Calculated properties

- SrY2Ag2Al7 [R-3m]: r²SCAN maximum ρλ over the transport axes 28.8 ×10⁻¹⁶ Ω m²
- Pd₂Ni₄Sc₂B [#123]: r²SCAN maximum ρλ over the transport axes 39.5 ×10⁻¹⁶ Ω m²